Ga3As2Sb (P3m1), (11-20) surface, 8.2 Å film | PBE (remark: doubtful: it includes the strain energy of another functional's geometry) | specific surface energy 0.43 J m⁻²
TiSiO4 (Pmn21), (100) surface, 5.6 Å film | PBEsol (remark: doubtful: a label or description may not fit the structure that was computed) | specific surface energy 1.04 J m⁻²